Computed values

tetragonal GaPt6Mg in P4/mmm; DFT (PBEsol); density of states within about 0.2 eV of the Fermi level: 0.672 states/eV per atom; shear modulus (Hill average): 91.58 GPa; Young's modulus (Hill average): 242.5 GPa; elastic constant C11: 311.7 GPa; elastic constant C12: 186.4 GPa; elastic constant C13: 188.8 GPa
trigonal Zn6IrCdBa in P3m1; r2SCAN meta-GGA; density of states within about 0.2 eV of the Fermi level: 0.412 states/eV per atom
rhombohedral Ni3Pt2Co2 in R-3m, under uniaxial strain of -1.2% in the [1-100] direction; r2SCAN meta-GGA; density of states within about 0.2 eV of the Fermi level: 1.044 states/eV per atom; spin polarisation near the Fermi level: -71.46 %; largest spin moment on one atom: 2.058 μB; energy relative to the unstrained cell: 1.708 meV/atom; uniaxial stress, positive in tension: -3.772 GPa
Ba2SrFeS6 in I4/m; r2SCAN+SOC; density of states within about 0.2 eV of the Fermi level: 0.498 states/eV per atom; largest spin moment on one atom: 2.539 μB; largest orbital moment on one atom, in size: 0.028 μB
La2Cu2Au3 in C2/m; rSCAN; density of states within about 0.2 eV of the Fermi level: 0.555 states/eV per atom
La3Cu in Cmcm; DFT-LDA; density of states within about 0.2 eV of the Fermi level: 1.245 states/eV per atom
tetragonal Ir2MoIn in P4/mmm; TM; density of states within about 0.2 eV of the Fermi level: 0.486 states/eV per atom; mean Fermi velocity: 6.274 10⁵ m/s
tetragonal Ni2PtCo5 in I4/mmm; r2SCAN meta-GGA; density of states within about 0.2 eV of the Fermi level: 0.861 states/eV per atom; spin polarisation near the Fermi level: -68.45 %; largest spin moment on one atom: 2.018 μB
monoclinic Pt3Si, biaxially strained by -1% in the (100) plane; DFT (PBEsol); density of states within about 0.2 eV of the Fermi level: 0.216 states/eV per atom; energy relative to the unstrained cell: 3.058 meV/atom; mean in-plane stress, positive in tension: -3.357 GPa
orthorhombic Ni2S2ClI in Pmm2; r2SCAN+rVV10; density of states within about 0.2 eV of the Fermi level: 0.563 states/eV per atom
orthorhombic In2NiIr2Zr3Mg in Amm2; r2SCAN meta-GGA; density of states within about 0.2 eV of the Fermi level: 0.576 states/eV per atom; shear modulus (Hill average): 48.70 GPa; Young's modulus (Hill average): 131.1 GPa; Poisson's ratio (Hill average): 0.346; longitudinal speed of sound in a polycrystal: 4.594 km/s; transverse speed of sound in a polycrystal: 2.231 km/s
hexagonal Ni3PtSi2 in P-6m2, P = 4.5 GPa; HSE12; density of states within about 0.2 eV of the Fermi level: 0.282 states/eV per atom